According to PET-MAD-S 1.6+D3(BJ) (machine-learned potential), ordered Ba<sub>0.5</sub>Sr<sub>0.5</sub>Hf<sub>0.5</sub>Ti<sub>0.5</sub>O<sub>3</sub> (space group No. 47) (biaxially strained by +1% in the (001) plane) has a strain energy of 2.845 meV/atom and a mean in-plane stress (negative in compression) of 3.394 GPa.